First-principles data

At the DFT-HSE06 level, the (110) surface of NiFe in I41/amd (9.9 Å film) shows an electronic density of states near the Fermi level (within about 0.2 eV) of 0.239 states/eV per atom, a spin polarization P close to the Fermi level of 30.79 % and a maximum local spin moment of 3.368 μB.
At the r²SCAN+D3(BJ)-ATM level, an ultrathin sheet of ZrGeSeTe3 in Cmc2_1 (thickness 1 layer) shows an electron effective mass of 0.51 m0.
At the DFT-PBEsol level, a neutral Bi vacancy in Rh6B2Sn3Bi2 in P-62m (26-atom cell, from the pure elements) shows a defect formation enthalpy ΔHf of 2.14 eV.
According to DFT-r2SCAN, a Ga dopant on a Ge site (Ga_Ge) in PdGeS3 in C2/m (1 in every 6 substituted) (remark: doubtful: it includes the strain energy of another functional's geometry) has a ΔE_sub of 0.03 eV.
According to DFT-r2SCAN, the (100) surface of Hf2Ge in I4/mcm (6.5 Å film) has a specific surface energy of 2.57 J/m².
At the DFT-r2SCAN level, Mo5Sc(010) surface in Cmmm (slab thickness = 9.6 Å) shows an avg. NN distance rNN of 2.650 Å, a separation of the film's two opposite outermost atomic planes of 7.698 Å and a shortest interatomic distance of 2.637 Å.
According to DFT-r2SCAN, the (110) surface of CdGeN2 (cadmium germanium nitride) in I-42d (slab thickness = 5.2 Å) has a specific surface energy of 1.64 J/m².
According to TM, HgGeO3 in R-3c has an atomic volume of 10.8 Å³ per atom.
At the PET-OMat-S+D3(BJ) (machine-learned potential) level, NiCa4O6 in R-3c shows an elastic stiffness constant C44 of 68.80 GPa and a VRH Poisson's ratio of 0.258.
According to TPSS, a Pd dopant on a Rh site (Pd_Rh) in RhNb in P4/mmm (with 25% palladium) has an electronic density of states near the Fermi level (within about 0.4 eV) of 0.828 states/eV per atom.
According to r²SCAN0, Cu2AgPS4 in Pmn2_1 has a computed largest gap near EF of 3.522 eV and a computed energy gap between occupied and unoccupied states of 3.522 eV.
According to HSE06+D3, an ultrathin sheet of ZrP2O6F2 in P-3m1 (3-layer-thick film) has a computed minimum direct band gap of 6.120 eV.